First-principles data

HSE06 hybrid DFT gives a-InGaZnO (In:Ga:Zn = 1:1:2) with one O atom replaced by N (O site with d(O–Ga) = 1.88 Å and d(O–Zn) = 2.02, 2.07, 2.08 Å in the defect-free cell, εF at CBM, μ = ½E(N2) and ½E(O2)) (remark: a learned potential made the glass; not checked against measurements, and a related check on crystals missed; one site in one model; may include the glass's own relaxation; includes a lasting rearrangement of the glass) an E^f (q = -1) of 3.07 eV.

r2SCAN+rVV10 gives the reaction Mo(PhEt)2 → C16H19Mo* + H* (by C-H scission; Mo(PhEt)2 = bis(ethylbenzene)molybdenum) at a full inhibitor layer of butanal (bound by butanal → C4H7O* + ½ H2; 5.9 per nm²) on clean (110) surface of molybdenum (in-plane cell area 1.54 nm²) (remark: an unconfirmed saddle) a QTAIM charge of the reacting C atom at the transition state of -0.24 e and a QTAIM charge of the reacting H atom at the transition state of -0.29 e.

optB88-vdW//rev-vdW-DF2 gives CHNH adsorbed on the NiSi (010) facet terminated by nickel and silicon (b axis shortest, c axis longest) (remark: the same calculation in rev-vdW-DF2 missed its lab check) a formation energy referenced to gas-phase CH4, NH3 and H2 of 0.67 eV.

LAK ΔSCF on r2SCAN geometries predicts that amorphous Ga2O3 (a-Ga2O3) (free of defects) (remark: such values missed their lab check; a learned potential made the glass) has a change in the mean binding-energy difference O 1s less Ga 2p (relative to crystalline β-Ga2O3, mean over 4 quenched samples) of -0.09 eV, a change in the mean binding-energy difference O 1s less Ga 2p (relative to crystalline β-Ga2O3, lowest of 4 quenched samples) of -0.14 eV, a change in the mean binding-energy difference O 1s less Ga 2p (relative to crystalline β-Ga2O3, highest of 4 quenched samples) of -0.06 eV and a 1σ scatter of the shift in mean BE(O 1s) − mean BE(Ga 2p) over 4 quenched structures of 0.04 eV.